With LDA, we obtain for Sn₂GeSeTe₂ in P3̄m1 a bulk modulus B of 57 GPa.
With MACE-MPA-0 (machine-learned potential), we obtain for MgZn₅Se₆ in R3 a bulk modulus B of 54 GPa.